{"compound": "C5H14Cl4N3Sb", "space_group": "P-1", "method": "r2SCAN+rVV10", "bulk modulus divided by modulus of rigidity": 3.16, "longitudinal sound velocity [km s⁻¹]": 2.97, "transverse sound velocity [km s⁻¹]": 1.40, "average elastic wave velocity vm [km s⁻¹]": 1.58, "Debye temperature θD [K]": 206, "minimum phonon thermal conductivity [W/m-K]": 0.62}
{"compound": "Ir2 Mg2 Rh1 Y3 Zn1", "space_group": "Amm2", "method": "r²SCAN", "optical dielectric constant (real part, 633 nm)": -2.6, "imaginary part of the dielectric function at 633 nm": 20}
{"compound": "Fe1 Mn1 Nb4 O12", "space_group": "P2_1", "method": "r2SCAN+U", "enthalpy of formation [eV/atom]": -2.79}
{"compound": "Al2 Cu1 Ni1", "space_group": "P4/mmm", "method": "r²SCAN", "bulk modulus B [GPa]": 157}
{"compound": "C3 O1 S4 Y8", "space_group": "R-3m", "method": "r²SCAN", "ρλ figure of merit along the worst transport axis [×10⁻¹⁶ Ω m²]": 24.9}
{"compound": "HgBr2·H2O", "space_group": "Cmc2_1", "method": "r2SCAN+rVV10 shifted to the HSE06 gap", "long-wavelength refractive index": 1.80, "ε∞": 3.24, "refractive index at a wavelength of 589 nm": 1.85, "long-wavelength Δn": 0.447, "optical birefringence at 589 nm": 0.508, "V-number": 23}
{"compound": "C9H10O2", "space_group": "P2_1", "method": "r2SCAN+rVV10", "∂Eg/∂p [meV/GPa]": -92.3, "calculated change in band gap per unit volumetric strain [eV]": 1.12, "calculated direct-gap volume deformation potential aV [eV]": 1.36, "bulk modulus [GPa]": 12.2}
{"compound": "Ga1 Mg3 Mn2", "space_group": "Fd-3m", "method": "r²SCAN", "enthalpy of formation [eV/atom]": -0.13}